DFT results

Formula & Space group & Theory & ρ × λ (worst axis) [×10⁻¹⁶ Ω m²] \\
\hline
CaInSe2 & P4/mmm, tetragonal & r2SCAN+rVV10 & 25.4 \\